First-principles data

transition-state theory on r²SCAN+rVV10 gives the reaction Si-O + H2S → Si-SH + H-O of one molecule with one Si-O bond in OSG network (SiCOH) of composition Si32C16O48H32 whose bridging units are 25% CH2 (scission of a representative 1.62 Å bond, with 3 O and 1 C around the attacked silicon and 2 Si subtending 133° at the leaving oxygen) (remark: not checked against measurements; the glass is a bond-switching model; the attacked bond doesn't fully break; no tunnelling or back reaction) a decadic logarithm of the kinetic prefactor in s⁻¹ with the zero-point vibrational term at 25 °C of 10.5, a lg k at 400 °C (rate constant k in s⁻¹, reactant molecule already beside the bond) of -10.4, a log10 of the rate in s⁻¹, normalized per bond, at the equilibrium gas loading for 1 bar and 400 °C of -13.1, a decadic logarithm of the kinetic prefactor in s⁻¹ with the zero-point vibrational term at 400 °C of 10.9, a lg k at 900 °C (rate constant k in s⁻¹, reactant molecule already beside the bond) of -1.2 and a log10 of the rate in s⁻¹, normalized per bond, at the equilibrium gas loading for 1 bar and 900 °C of -5.3.
r²SCAN+rVV10 predicts that the band of the rock of CH3 bonded to Si (mixed with the rock of CH3 bonded to Ru and Si; one mode per cell) at the reacting site after the step SiHMe3 → SiMe3* + H* on pristine Ru(0001) (cell area 1.0 nm²) (remark: the product may have lower forms) has a share of the assigned vibration in the band of 62 %.
r²SCAN with a full core hole gives an O atom (neighbours Ga at 1.84 Å (which has 4 O), Zn at 1.90 Å (4 O), Zn at 1.92 Å (5 O)) in Ga-Zn-O in the amorphous phase (Ga:Zn at. ratio 1:1) (defect-free, melt-quenched sample 4, broadened by 1 eV, energy scale aligned to the experimental peak of ZnO) (remark: not checked against measurements; a learned potential made the glass) an oxygen K-edge photoabsorption cross section at peak 1 of 3 of 1.11 Mb, an O K-edge XANES peak height (absolute cross section, 2nd of 3 peaks) of 1.17 Mb and an O K-edge XANES intensity at the top of peak 3 of 3 (as a cross section) of 0.46 Mb.
rev-vdW-DF2 gives Si2H6* on PF3-precovered Ni-terminated δ-Ni2Si(100) (cell axes ordered b < a < c, 2.9 PF3 per nm²) (surface cell area 1.05 nm²) (remark: this method missed its lab check on clean surfaces; the layer rearranges into a higher form than its reference, and a lower one may exist; it may split as it lands) an adsorption energy (negative values indicate binding) of -2.73 eV and a ΔE_ads relative to the clean surface (positive = weaker adsorption) of 0.27 eV.
ωB97M-V/SMD//B3LYP-D4 gives the aqueous oxidation of the Si-Si bond of SiH(NH2)2-SiH3 (a cluster model of silicon-rich nitride) by HO2⁻ (with 3 extra water molecules treated explicitly, 1 mol L⁻¹ etchant, oxidation via a multistep mechanism) (remark: this method missed its lab check) a relative electronic energy of the pre-reactive complex (separated reactants set to zero) of -35.4 kJ/mol, a ΔE_elec of TS1 (Si-O formation) vs. separated reactants of -32.8 kJ/mol, an electronic energy of the intermediate (IM, adduct) relative to the separated-reactant asymptote of -60.8 kJ/mol, an electronic energy of the second transition state relative to the separated reactants (Si-O forms, Si-Si breaks and O-O breaks) of -33.6 kJ/mol and a relative electronic energy of the product complex (separated reactants set to zero) of -634.1 kJ/mol.
ωB97X-D3(BJ) gives the IrCl3 + SiH2Cl2 → Ir(SiHCl2)Cl2 + HCl silylation transition state in the gas phase (triplet pathway, step 1 of 2) a H–Cl separation for the bond created by the reaction of 2.52 Å and a H-Cl Mayer bond order (bond formed by the reaction) of 0.00.
HSE06 hybrid DFT predicts that In on Ga's site next to interstitial N in wurtzite GaN (P63mc) (net spin 2 μB at charge +1 and 1 μB at charge 0, in a metastable form at charge 0) (remark: the pair isn't bound at some charges; such energies were too low in their lab check) has a vertical emission energy for recombination of a conduction band electron with the defect in charge state +1 of 0.32 eV, a vertical optical ionization energy, electron to the conduction band, initial charge state 0 of 2.30 eV, a vertical PL energy, valence band hole captured by the defect at q = 0 of 0.91 eV and a vertical valence-band-to-defect transition energy, initial charge +1 of 2.89 eV.
G0W0@ωB97X-D3(BJ)//ωB97X-D3(BJ) gives gaseous Ir(PF3)3 (name: tris(trifluorophosphine)iridium) (remark: not checked against measurements) a binding energy of occupied level 19, counted from the highest, with levels of like energy grouped of 22.9 eV, a binding energy of occupied level 20, counted from the highest, with levels of like energy grouped of 38.5 eV and a binding energy of occupied level 21, counted from the highest, with levels of like energy grouped of 40.0 eV.
rev-vdW-DF2 gives cyclo-CH(SiCl3)CHCHCHCH adsorbed on the Si/Ti-terminated Ti5Si3(0001) surface (remark: the program warned about an electronic state) a ΔZPE_ads of -0.05 eV, a Bader net charge Q_ads of -1.23 e, an adsorption-induced work function change at a coverage of one adsorbate per 1.44 nm² of -0.22 eV and a top harmonic vibrational frequency of the adsorbed species of 3103 cm^-1.
r²SCAN ΔSCF on HSE06 geometries gives a Si atom (bonded to 1 H at 1.80 Å and 3 C at 1.81 Å; bonded to the added H; 3.8 Å into the 4H-SiC from the interface at the Si face (0001) of 4H-SiC) at interstitial H (charge +1; 2.0 Å into the 4H-SiC from the interface at the Si face (0001) of 4H-SiC) in a stack of nitrided SiO2 on the 4H-SiC{0001} faces (remark: atoms' shifts narrowly missed their lab check; one small model of the interface; the frozen core made Si's shifts 12% too large in test molecules) a ΔBE(Si 2p) vs. the interior average of defect-free 4H-SiC of 1.22 eV.
rev-vdW-DF2 predicts that the reaction Al(CH3)Cl* → Al(CH3)* + Cl* on Al/Ru-terminated RuAl(110) has a transition-state Al–Cl bond length for the bond being broken of 2.59 Å, an imaginary frequency of the transition state (magnitude, rigid slab) of 89 cm^-1, a q_ads(TS), net Bader charge of 0.53 e and a ΔE_ZPE‡ for the forward reaction of -0.01 eV.
r2SCAN meta-GGA gives an O atom (bonded to 2 Ga and 1 Zn; to 2 Ga without the defect; 3.26 Å from the defect) at interstitial H (charge -1; as a hydroxyl; nearest metals Ga at 2.2 Å, Ga at 2.7 Å, Ga at 2.7 Å, Ga at 2.8 Å and In at 3.0 Å) in amorphous multicomponent oxide with In, Ga and Zn cations in a mole ratio of 1:4:1 (remark: such values missed their lab check; a learned potential made the glass; metals trap two of the electrons, and in HSE06 such forms are almost never as stable as charge +1; includes a lasting rearrangement of the glass) a ¹⁷O quadrupole coupling C_Q (eQV_zz/h) of 4.99 MHz and an EFG asymmetry parameter η of 0.54.
r²SCAN+rVV10 on rev-vdW-DF2 geometries predicts that an ordered monolayer of the carboxylic acid C13H23F3O2 (R-COOH → RCOO* + ½ H2, R = 12,12,12-trifluorododecyl) on clean aluminum (111) surface (4.15 molecules/nm², 2 per cell) (remark: not checked against measurements; a thicker slab binds a little more weakly) has a reaction energy per molecule relative to the uncoated surface and gas-phase molecules (negative = favorable) of -2.78 eV.
ωB97M-V//ωB97X-D3(BJ) gives gaseous MoO(CH3CH(CH3)O)Cl2 a multiplicity of the most stable spin state of 2.
r²SCAN+rVV10 predicts that tetragonal (P42/nmc) Hf0.5Zr0.5O2 co-doped with 12.5 at.% Sc and 6.25 at.% W (cation basis) (zero pressure, one Hf13Zr13Sc4W2O64 SQS) (remark: the tetragonal cell is distorted, and is tetragonal only on average) has a mean Z* of Sc of 4.00 e, a mean Z* of Hf of 5.31 e, a mean Z* of Zr of 5.39 e, a mean Z* of W of 6.73 e and a mean Z* of O of -2.63 e.
DD-PBE0 on HSE06 geometries predicts that the V_{O} defect in indium gallium zinc oxide (P2/m, No. 10) (Ga and Zn ordered in rows, charge +1, spin 1/2, on the O site with 3 In and 1 Zn at a mean 2.12 Å, about Cs symmetry, nucleus: O with 2 Ga at 1.90 Å and 1 Zn at 1.94 Å, 3.21 Å from the atom with the most spin) (remark: this charge is never the stable one) has an a_iso(¹⁷O) of -24.8 MHz, an A_dip(¹⁷O) (A∥ = A_iso + 2A_dip) of -3.21 MHz, a ¹⁷O NQCC of 5.61 MHz and a Voronoi atomic spin population ρ of 0.025 electrons.